With r2SCAN+rVV10, we obtain for CuNOF4 (C2/m, monoclinic) a largest atom-resolved magnetic moment of 1.13 μB, a magnetisation μ_0M of 0.00 T and an E(lowest non-FM order) − E(FM) of -187 meV per magnetic atom.
With HSE06, we obtain for Al2Nb6O11 (P-3m1, trigonal) a computed smallest direct gap of 2.05 eV, a computed electronic band gap E_g with SOC included of 1.71 eV, a density of 5.94 g cm⁻³ and a formation energy with respect to competing phases of -38 meV/atom.
With r2SCANh, we obtain for BiScS3 (Pnma) (remark: without LO-TO splitting) a highest Γ-point phonon frequency of 339 cm-1.
Calculations on NdHf3F15 (R3m, rhombohedral) with r²SCAN (remark: 4f moments left out) yield a total magnetic moment per atom of 0.00 μB per atom.
Calculations on Nb2NiSe6 (P-3m1, trigonal) with vdW-DF-cx yield a total magnetic moment per atom of 0.00 μB per atom.
Calculations on the (01-1) surface of Ga8Te7Se5 (P1) with r2SCAN+rVV10 yield a surface energy per unit area of 0.44 J m-2.
With r2SCAN+U, we obtain for Nb3V5O20 (P1) a computed band gap of 2.09 eV.
Calculations on FeSbO4 (Pbcn, orthorhombic) with r2SCAN+U (remark: without scattering by spins) yield a BTE-calculated LTC along the a axis at 300 K using r2SCAN+U of 7.94 W/m-K, a b-axis κ_L at 300 K from the phonon BTE with r2SCAN+U of 7.67 W/m-K, a lattice thermal conductivity along the c axis at 300 K (BTE, r2SCAN+U) of 8.90 W/m-K, a largest principal value of the r2SCAN+U BTE lattice thermal conductivity tensor at 300 K of 8.90 W/m-K and an orientation-averaged κ_ph at 300 K with all elements monoisotopic (Boltzmann transport, r2SCAN with a Hubbard U correction) of 8.22 W/m-K.